DFT-HSE06 predicts that bismuth oxysulfide (Pnnm, #58) (biaxial ε∥ = +0.5%, (100) plane) has a longest O bond length in the first coordination shell of 2.427 Å. DFT-HSE06 predicts that YScO4 (Cm, #8) (biaxial ε∥ = +0.5%, (001) plane) has a longest O bond length in the first coordination shell of 2.269 Å and a strain component in the direction normal to (001) of -0.492 %. DFT-r2SCAN gives lead orthosilicate (Pnma, #62) (external pressure of 7.5 GPa) a longest O bond length in the first coordination shell of 1.640 Å and a ΔV/V of -10.62 %. HSE06+D3 predicts that magnesium metagermanate (P21/m, #11) (external pressure of 2 GPa) has a longest O bond length in the first coordination shell of 1.773 Å and a ΔV/V of -4.024 %.